{"compound": "barium monoferrite", "space_group": "I4̄", "measured": "BaFe2O4 (hexagonal, P63/mmc): density = 4.78 g/cm³ (298 K, X-ray)", "method": "r2SCAN+U", "ρ [g/cm³]": 4.30, "decomposition energy (negative if stable) [meV atom⁻¹]": 63}
{"compound": "ordered Ba₀.₅Sr₀.₅Cl₂", "space_group": "Pmn2₁", "method": "r2SCAN+rVV10", "magnetic moment per atom [μB/atom]": 0.0}